Simulation summary

Q: What does DFT (PBEsol) give for Ag at the Σ11 (332)[1-10] symmetric tilt grain boundary in fcc Cu (one solute atom per 1.20 nm²) (remark: only its sign in r2SCAN was checked against measurements)?
A: The ΔW_sep per solute atom (Rice-Wang), solute at the most stable site of either fracture surface, negative for embrittlement is -0.24 eV.

Task: estimate the DFT (PBEsol) result for Ni-doped Σ3 (111)[1-10] symmetric tilt grain boundary in bcc Mo (area per solute atom of 0.69 nm²) (remark: only its sign in r2SCAN was checked against measurements).
Answer: ΔW_sep per solute atom (Rice-Wang), solute at the most stable site of either fracture surface, negative for embrittlement 0.32 eV